Simulation summary

otherwise H-covered Si(001) with a (2×1) reconstruction, reaction PH2C(CH3)3(g) → PHC(CH3)3* + H* (dissociative adsorption) at neighbouring atoms of two dimers in one row (bare Si and bare Si), 2.36 nm² surface cell by transition-state theory on rev-vdW-DF2//r²SCAN+rVV10 (remark: r2SCAN+rVV10 missed its lab check on barriers) => log10(k/s⁻¹) from the adsorbed state at 400 °C 12.1, log10(k/s⁻¹) from the adsorbed state at 600 °C 12.3, log10(k/s⁻¹) from the adsorbed state at 800 °C 12.4, log10(k/s⁻¹) from the adsorbed state at 1000 °C 12.5
Ni(111) with adsorbed NiHCl by optB88-vdW//rev-vdW-DF2 (remark: the same calculation in rev-vdW-DF2 missed its lab check) => E_f relative to Ni(s) and HCl(g) -0.98 eV
Al-substituted anatase TiO2 with 2 Al on the Ti sublattice and 1 vacancy on the O sublattice per 12 f.u., one SQS supercell relaxed to zero stress, P1 symmetry by HSE06 on r²SCAN+rVV10 geometries (remark: not checked against measurements) => calculated energy gap 4.27 eV
ligand transfer from Al(CH3CH(CH2)CH3)3Cl* to Ti(CH3)Cl2* giving Al(CH3CH(CH2)CH3)2Cl* and Ti(CH3CH(CH2)CH3)(CH3)Cl2* on Al-terminated Al3Ti(110) by r²SCAN+rVV10//rev-vdW-DF2 (remark: the same calculation in rev-vdW-DF2 missed its lab check; may include the slab's own magnetism) => Ea relative to separately adsorbed reactants 1.06 eV
a-InGaZnO (In:Ga:Zn = 4:2:3), Ga atom (bonded to 5 O; 3.86 Å from the defect) at interstitial H (charge -1; as H on metal; nearest metals In at 1.8 Å, Ga at 2.3 Å, Ga at 2.7 Å, Zn at 2.8 Å and Zn at 3.0 Å) by r²SCAN (remark: not checked against measurements; a learned potential made the glass; usually not the lowest form at this charge; without the cell's charged background, about 0.2 eV higher per unit of positive charge; with the core hole its sign may differ) => initial-state Ga 1s core-level shift (CLS) from the mean Ga binding energy in the defect-free film 0.17 eV, initial-state Ga 1s core-level shift (CLS) from the same atom's binding energy in the pristine structure 0.04 eV
gas-phase reaction TaF2Cl3 → TaFCl3 + F by a collision-limit estimate on PBE0-D3(BJ) (remark: not checked against measurements) => log10(k∞,max/s⁻¹) at 200 °C -39.6, log10(k∞,max/s⁻¹) at 300 °C -29.5, log10(k∞,max/s⁻¹) at 400 °C -22.4
β-Ga2O3 in C2/m, Hf on Ga's site, octahedral Ga site, charge +1, no free-carrier scattering, 1e20 defects/cm³ by HSE06 (partly with r²SCAN force constants) + T-matrix and Boltzmann transport (remark: the same calculation in r2SCAN missed its lab check on dopants that give free carriers; the defect's scattering is probably a little low) => mean phonon-defect scattering rate τ⁻¹ at a frequency of 1.5 THz 2.8 ns⁻¹, mean phonon-defect scattering rate τ⁻¹ at a frequency of 2 THz 22 ns⁻¹, mean phonon-defect scattering rate τ⁻¹ at a frequency of 3 THz 98 ns⁻¹, mean phonon-defect scattering rate τ⁻¹ at a frequency of 4 THz 80 ns⁻¹, mean phonon-defect scattering rate τ⁻¹ at a frequency of 6 THz 45 ns⁻¹
hexagonal close-packed Os by RPBE + Boltzmann transport => phonon-limited electrical resistivity along a at 673 K 21.4 μΩ cm, c-axis phonon-limited resistivity at 673 K 14.4 μΩ cm, phonon-limited electrical resistivity at 673 K, averaged over directions 18.4 μΩ cm
vacant O site near the boundary between non-crystalline Al2O3 and non-crystalline InGaZn4O7, at a depth of 1.4 Å in amorphous InGaZn4O7 from interface 2, with 2 In and 2 Zn nearest neighbors, EF = E_VBM of a-InGaZn4O7, relative to molecular O2 by HSE (remark: one site in one model; not converged with the cell's size; a lower structure may be missing; not checked against measurements) => ΔHf (q = +2) -0.75 eV
reaction SnF2(g) → SnF(g) + F(g) by ωB97M-V//ωB97X-D3(BJ) (remark: not checked against measurements) => bond strength (BDE, 0 K) 5.21 eV
monoclinic HfO2 in P21/c, Al on Hf's site next to a vacancy of O, charge 0, spin 1/2, on the O site with 3 Hf at a mean 2.08 Å, about C1 symmetry, nucleus: O with 3 Hf at 2.06 to 2.10 Å, 2.1 Å from the atom with the most spin by r²SCAN on HSE06 geometries => ¹⁷O quadrupole coupling constant -1.19 MHz, Voronoi atomic spin population ρ 0.053 electrons
bare Cu2O(111), ordered monolayer of the alcohol C10H5F17O (R-OH → RO* + H*, R = 1H,1H,2H,2H-perfluorodecyl, H* on a surface anion), 3.23 molecules per nm², 1 per cell by rev-vdW-DF2 (remark: this kind of calculation missed its lab check; such changes were mostly too negative; a non-stoichiometric surface may be more stable; protons moved, so the layer isn't quite the equation's product; includes a rearrangement of the surface) => change in work function after coating, taken as the vacuum-level step with band bending neglected -0.51 eV
an O vacancy with added H near the interface of amorphous HfO2 on amorphous InGa3Zn2O8, 1.4 Å into the amorphous InGa3Zn2O8 from interface 1 by HISS (remark: one site in one model; one charge is only metastable; the glass itself may hold the carrier; the passivant doesn't stay bonded at the defect; includes a wider rearrangement of the stack; its depth differs with its charge; the same calculation in HSE06 missed its lab check) => (+3/+2) charge transition level above the VBM of amorphous InGa3Zn2O8 4.72 eV
Ni3Si in Pm-3m, interstitial O by GGA-PBEsol (remark: not checked against measurements) => E_f − E_f,min for O sites, Ni-rich limit bounded by zero native defect formation energy 0.04 eV, E_f − E_f,min for O sites, Si-rich limit bounded by zero native defect formation energy 0.20 eV, relative formation energy of O (most stable site = 0) at chemical potentials midway between the two limits 0.00 eV
amorphous In-Ga oxide (In:Ga = 2:1), Ga atom (bonded to 4 O; 3.43 Å from the defect) at an O vacancy (charge +2; the missing O was bonded to 2 In and 2 Ga; nearest metals Ga at 2.2 Å, In at 2.6 Å, In at 2.7 Å, Ga at 2.7 Å and Ga at 3.4 Å) by LAK on r²SCAN geometries (remark: such values missed their lab check; a learned potential made the glass) => nuclear quadrupole coupling constant C_Q of ⁷¹Ga 13.5 MHz
Al in Fm-3m, cubic, under (001)[100] shear, all other stress components relaxed by r²SCAN => interatomic distance of the Al-Al neighbours stretched most by the load at 0% strain in shear 2.820 Å, interatomic distance of the Al-Al neighbours stretched most by the load at 1.4% strain in shear 2.841 Å, interatomic distance of the Al-Al neighbours stretched most by the load at 3.5% strain in shear 2.873 Å, interatomic distance of the Al-Al neighbours stretched most by the load at 7% strain in shear 2.932 Å, interatomic distance of the Al-Al neighbours stretched most by the load at 10.5% strain in shear 2.999 Å, interatomic distance of the Al-Al neighbours stretched most by the load at 14% strain in shear 3.074 Å
polar orthorhombic (Pca21) HfO2 with La on 3.12% of the cation sites, Al on 3.12% of the cation sites and compensating vacancies on 1.56% of the O sites, stress-free, one quasi-random Hf30LaAlO63 cell, single domain, axis 1 the long one and 3 along the polarization as counted from fluorite by GGA-PBEsol (remark: not checked against measurements) => second-order elastic constant C44 87 GPa, second-order elastic constant C55 84 GPa, second-order elastic constant C66 119 GPa
3C-SiC in F-43m, cubic, gadolinium atom occupying a silicon lattice site by DD-RSH-CAM (remark: this method missed its lab check on levels) => PL FWHM (300 K, electron capture, initial charge 0) 0.48 eV
Cu substituting for Al at the Σ3 (112)[1-10] symmetric tilt grain boundary in CsCl-type IrAl, one solute atom per 0.88 nm² by GGA-PBEsol (remark: not checked against measurements) => segregation energy at the most stable site, relative to a substitutional site in bulk IrAl (negative = favorable segregation) -0.11 eV
gas-phase reaction Al(C2H5)2(dmap) → AlH(C2H5)(dmap) + C2H4, dmap: 1-dimethylamino-2-propoxide by ωB97M-V//PBE0-D3(BJ) (remark: this method missed its lab check on main-group barriers) => enthalpy of activation at 298 K for a single step 203.5 kJ/mol
boron substituted for silicon at the (112)[1-10] symmetrical tilt grain boundary in C11b-structured WSi2, one segregated atom for every 0.82 nm² of boundary by RPBE (remark: not checked against measurements) => Rice-Wang ΔW_sep per solute, most favorable free-surface site on either side of the fracture (< 0 embrittling) 1.16 eV
reaction Sc(CH3NC(CH3)NCH2)(Me-amd)* → Sc(Me-amd)* + CH3NC(CH3)NCH2* on Al/Sc-terminated Al3Sc(111), Me-amd: N,N'-dimethylacetamidinate by harmonic transition-state theory on r²SCAN+rVV10//rev-vdW-DF2 (remark: the same calculation in rev-vdW-DF2 missed its lab check on barriers) => base-10 logarithm of the forward reaction rate constant in s⁻¹ at 200 °C 1.2, base-10 logarithm of the forward reaction rate constant in s⁻¹ at 300 °C 2.9, base-10 logarithm of the forward reaction rate constant in s⁻¹ at 400 °C 4.1, log10(k_rev/s⁻¹) at 300 °C, per site at unit coverages 6.4
amorphous Al2O3 surface bearing 7.2 OH groups per nm², reaction O-H* + MoO2Cl2 → O-MoO2Cl* + HCl at a full inhibitor layer of HCOOH (bound by HCOOH + OH* → CHO2* + H2O; 4.5 per nm²), 1.11 nm² supercell by ωB97M-V//r²SCAN+rVV10 (remark: not checked against measurements; an unconfirmed saddle; one patch of a glass that a learned potential made; the slab has a lower form) => transition-state energy relative to the separated reactants 0.68 eV, activation energy from the adsorbed state 1.77 eV
a-InGaZnO (In:Ga:Zn = 1:1:2), O atom (neighbours In at 2.06 Å (which has 5 O), In at 2.10 Å (4 O), In at 2.13 Å (6 O); 3.39 Å from the defect) at an O vacancy (charge +1; the missing O was bonded to 3 In and 1 Zn; nearest metals Zn at 1.9 Å, In at 2.1 Å, In at 2.4 Å, In at 2.7 Å and Zn at 3.6 Å) by LAK on r²SCAN geometries (remark: not checked against measurements; a learned potential made the glass; it may ionize in a larger cell; this form is never the stable one in HSE06) => Fermi contact coupling A_iso of ¹⁷O -53.5 MHz, smallest-magnitude principal component of the oxygen-17 hyperfine interaction -43.5 MHz, principal ¹⁷O hyperfine coupling constant of intermediate magnitude -43.6 MHz, largest-magnitude principal value of the ¹⁷O hyperfine tensor -73.5 MHz
α-cristobalite SiO2(101) at a single-silanol coverage of 4.9 groups/nm², etch step (*O)SiF3 + PF5(g) → *OPF4 + SiF4(g) (PF5 breaking the last Si-O back bond; once the site has reacted with 2 HF), 1.63 nm² surface cell by rev-vdW-DF2//r²SCAN+rVV10 (remark: r2SCAN+rVV10 missed its lab check on barriers) => activation barrier relative to the adsorbed reactants 1.81 eV, transition-state energy relative to the separated reactants 1.55 eV, reverse activation barrier with respect to the adsorbed final state 1.92 eV, overall energy barrier (largest increase from any state to a subsequent one, including desorption) 1.81 eV
AlMo3 in Pm-3n, cubic, (1 1 1)-oriented surface, outer planes as cut: Al/Mo3/Al/Mo3 at depths of 0.0/0.7/1.4/2.1 Å by rev-vdW-DF2 (remark: not checked against measurements) => specific surface energy (at mid-range chemical potentials) 3.16 J/m², specific surface energy (Al-poor limit) 3.21 J/m², specific surface energy (Al-rich limit) 3.11 J/m²
transition state for the gas-phase ligand-exchange reaction ScCl3 + SiH2Cl2 → ScHCl2 + SiHCl3, step 1 of 2 on the singlet surface by ωB97X-D3(BJ) => Sc–Cl distance (bond broken in the reaction) 2.47 Å, Mayer bond order of the Sc–Cl bond broken in the reaction 0.57, Si–H distance (bond broken in the reaction) 1.55 Å, Mayer bond order of the Si–H bond broken in the reaction 0.69, d(Sc–H) for the bond formed by the reaction 2.05 Å, Mayer bond order (MBO) of the Sc–H bond created during the reaction 0.22
clean (110) facet of W, reaction MoOF4 → MoF4* + O* at a full inhibitor layer of butanethiol (bound by BuSH → C4H9* + S* + ½ H2; 2.7 per nm²), surface cell area 1.48 nm², p = 10 Pa by transition-state theory on optB88-vdW//r²SCAN+rVV10 (remark: not checked against measurements; an unconfirmed saddle; the inhibitors move aside, over an unknown barrier; with estimated vibrations) => Arrhenius activation energy of the reaction from the adsorbed state at 400 °C 0.73 eV, log10[k(400 °C)/s⁻¹] for the adsorbed precursor state reacting 7.8, log10 of the rate constant of the reverse reaction in s⁻¹ at 400 °C 9.9, log10(forward TOF / s⁻¹) at 400 °C, without the back reaction 4.2
GaN, aluminum–vacancy defect pair (Al_Ga–V_Ga), charge 0, spin 3/2, about Cs symmetry, nucleus: Al with 4 N at 1.87 to 1.91 Å, part of the defect, 4.7 Å from the atom with the most spin by HSE (remark: the isotropic part lacks core polarization) => ²⁷Al principal hyperfine constant Aii (smallest in magnitude) -6.67 MHz, intermediate-magnitude principal component of A(²⁷Al) -7.69 MHz, principal ²⁷Al hyperfine coupling of largest magnitude -7.87 MHz
structural model 2 of SiO2 on (001)-oriented Si, Si atom (bonded to 1 H at 1.71 Å and 4 Si at 2.33 to 2.51 Å; bonded to the added H; 8.1 Å into the Si from the interface) at interstitial H (charge -1; 9.1 Å into the Si from the interface) in a stack by PBEsol ΔSCF on HSE06 geometries (remark: atoms' shifts narrowly missed their lab check; one small model of the interface; the frozen core made Si's shifts 12% too large in test molecules) => Si 2p binding energy shift with respect to the same atom without the defect -0.42 eV, Si 2p initial-state shift referenced to the same atom without the defect -0.43 eV, core-hole screening contribution to the Si 2p shift with respect to the same atom in the absence of the defect 0.01 eV
monoclinic (P21/c) HfO2 with Lu on 3.12% of the cation sites and Nb on 3.12% of the cation sites, stress-free, one quasi-random Hf30LuNbO64 cell by DFT-LDA (remark: not checked against measurements) => shortest pseudocubic lattice parameter 5.050 Å, bpc (apc ≤ bpc ≤ cpc) 5.144 Å, longest pseudocubic axis 5.214 Å
β-Si3N4(0001) with 6.0 NH2 and 6.0 NH per nm², band of the antisymmetric N-H stretch of hydrogen-bonded NH2 bonded to Si (one mode per cell) at the reacting site after the step N-H* + Hf(NEtMe)4 → N-Hf(NEtMe)3* + HNEtMe, 1.5 nm² cell by rev-vdW-DF2 (remark: not checked against measurements; the product may have lower forms) => absolute IR intensity A per cell (E-field perpendicular to the surface) 16 km/mol